First-principles data

| crystal | system | theory | remark | principal ¹³⁹La hyperfine coupling of smallest magnitude [MHz] | ¹³⁹La A-tensor principal component (intermediate in magnitude) [MHz] | ¹³⁹La A-tensor principal component (largest in magnitude) [MHz] |
|---|---|---|---|---|---|---|
| hexagonal La₂O₃ | substitutional N impurity at the O site paired with a substitutional Zr impurity at the La site, charge +3, spin 1/2, on the O site with 4 La at a mean 2.39 Å, about C1 symmetry, nucleus: La with 7 O at 2.32 to 2.75 Å and 1 N at 3.26 Å, 3.26 Å from the atom with the most spin | HSE06 | the isotropic part lacks core polarization | 7.02 | 7.72 | 23.6 |